- As dangling bond (backed by one As, one Ga and one In) with added OH near the interface of Al2O3 on As-terminated In0.5Ga0.5As(001), 0.9 Å into the In0.5Ga0.5As from its upper (001) interface with Al2O3, arsenic-terminated (interface 1): r2SCAN (remark: one site in one model; one charge is only metastable; a lower structure may be missing; the passivant doesn't stay bonded at the defect; the defect moves or rebonds away from this site; the same calculation in HSE06 missed its lab check) (-1/-2) charge transition level above the VBM of In0.5Ga0.5As 0.26 eV